First-principles data

According to HSE06, a nanosheet of AuCl (aurous chloride) has a VBM depth below vacuum of 6.55 eV. At the rSCAN level, a sheet of Sb2Se2Te (remark: doubtful) shows a VBM depth below vacuum of 5.73 eV. According to PBEsol, a nanosheet of WSSe (remark: doubtful) has a VBM depth below vacuum of 5.10 eV. At the PBE level, a nanosheet of MoSeTe (+1% in-plane biaxial strain) (remark: doubtful) shows a VBM depth below vacuum of 5.54 eV. At the RPBE+D3 level, a nanosheet of AgBiCl4 (keeping the NaBiCl4 lattice) shows a VBM depth below vacuum of 6.12 eV. According to RPBE, a sheet of Ge2TeSe (-1% uniaxial strain along a shortest lattice vector) (remark: doubtful) has a VBM depth below vacuum of 4.16 eV. At the PBEsol level, a sheet of Pb2SSe (-1.5% biaxial strain in its plane) (remark: doubtful) shows a VBM depth below vacuum of 4.22 eV. At the PW91 level, a sheet of GeSb2SeTe3 (+1.2% biaxial strain in its plane) (remark: doubtful) shows a VBM depth below vacuum of 5.08 eV. At the TPSS level, a nanosheet of WMoS4 (+2.25% in-plane biaxial strain) shows a VBM depth below vacuum of 5.76 eV. At the r2SCAN level, a sheet of TiSn2S3Se3 (-1% uniaxial strain along a shortest lattice vector) (remark: doubtful) shows a VBM depth below vacuum of 6.30 eV. According to PBEsol, a nanosheet of PtSe2 (platinum(IV) selenide) has a VBM depth below vacuum of 5.73 eV. According to WC, a nanosheet of MoSSe (remark: doubtful) has a VBM depth below vacuum of 5.32 eV.